| Formula | Space group | System | Method | Result |
|---|---|---|---|---|
| AgAlTe2 | P-3m1 | +1.5% biaxial strain in the (0001) plane | PBEsol | DOS within ~0.2 eV of EF 0.177 states/eV per atom; ⟨vF⟩ 4.333 10⁵ m/s; energy relative to the unstrained structure 2.207 meV/atom; average in-plane normal stress (+ tensile, − compressive) 1.063 GPa |
| PtGe | P6₃mc, no. 186 | - | PBE | DOS within ~0.2 eV of EF 0.537 states/eV per atom |